First-principles data

single Pt adatom at a close-packed step on the Rh(100) surface by transition-state theory on r²SCAN+rVV10 with PBEsol's prefactor (remark: this method missed its lab check on barriers; the program warned about an electronic state; the slab's magnetism may be an artefact; the prefactor is assumed, and may be tenfold off) → Γex per path for step descent at 25 °C 8e-08 s⁻¹, Γex per path for step descent at 100 °C 0.00064 s⁻¹, Γex per path for step descent at 250 °C 18 s⁻¹, Γex per path for step descent at 400 °C 5400 s⁻¹